monoclinic Cs2Sb4S7 (C2/c) by HSE -> calculated Eg^dir 2.46 eV
InNb2C MAX phase (P63/mmc) by r²SCAN -> G 104 GPa, elastic modulus 259 GPa
tetragonal Os2ThGe2 (I4/mmm) by rev-vdW-DF2 -> volumetric mass density 13.69 g/cm3, decomposition energy (negative if stable) 36 meV per atom, N(EF) 0.59 per eV per atom
alpha-Ta2C (P-3m1) by the Boltzmann equation for a metal (on r²SCAN's electron-phonon coupling, with PBEsol's spin-orbit correction) -> r2SCAN electron mean free path at 300 K, including any spin-orbit correction 14.0 nm, intrinsic (phonon-limited) resistivity ρe-ph at T = 300 K (r²SCAN plus SOC correction, if any) 26.74 uOhm cm, r2SCAN resistivity of a square wire of width 8 nm at 300 K, including any spin-orbit correction 55.1 uOhm cm, Drude momentum relaxation time of electrons at 300 K in r2SCAN, with any spin-orbit coupling correction included 24.6 fs, electrical resistivity anisotropy ratio (max/min) 1.38, intrinsic (phonon-limited) resistivity along the easy transport direction at 300 K 21.85 uOhm cm
monoclinic CrLiP2O7 (P21) by r²SCAN+U -> volumetric mass density 3.07 g/cm3, decomposition energy (negative if stable) -23 meV per atom; vs expt.: density = 3.09 g/cm³ (calculated from X-ray cell, X-ray diffraction)
tetragonal CuKO (I4/mmm) by r²SCAN -> net magnetization 0.00 μB per atom
monoclinic Na3BP2 (P21/c) by r²SCAN -> calculated energy band gap 2.30 eV
rhombohedral FeF3 (R-3c) by HSE -> calculated energy band gap 5.41 eV
triclinic ZrBiO4 (P-1), (01-1) surface by r²SCAN -> ionization energy 6.08 eV
CuRuO4 (Cmmm) by r²SCAN -> bulk elastic modulus 206 GPa
rhombohedral PbSb2Te4 (R-3m) by strained cells' stresses (r²SCAN+rVV10) -> longitudinal modulus used as AMSET input 62 GPa
orthorhombic Ti4O (Pmmm) by linear response in r²SCAN -> λe-ph 0.38
monoclinic LiVO3 (C2/c) by DD-r²SCANH -> lowest direct band-to-band transition energy minus band gap in DD-r2SCANH 0.13 eV
orthorhombic SnCoSc (Pnma), (101) surface by r²SCAN -> surface formation energy 1.16 J m-2
monoclinic MoGeAs (C2/m) by r²SCAN -> G 103 GPa
tetragonal In2CdGeAs4 (I-42m) by r²SCAN with spin-orbit coupling -> E_inv (r2SCAN, negative for inverted bands) 0.09 eV